Simulation summary

GGA-PBEsol gives BrClHNa (space group Cm) (+1.5% biaxial strain in the (100) plane, other dimensions held) a static permittivity of 7.8.
GGA-PBEsol predicts that Ca2F8Si (space group C2/m) (on the lattice of Sr2SiF8) has a static permittivity of 13.4.
GGA-PBEsol gives Be2Zn2STe3 (space group Pm) (remark: doubtful) a static permittivity of 9.8.
GGA-PBEsol gives HfMgO5Si (space group Cc) a static permittivity of 11.7.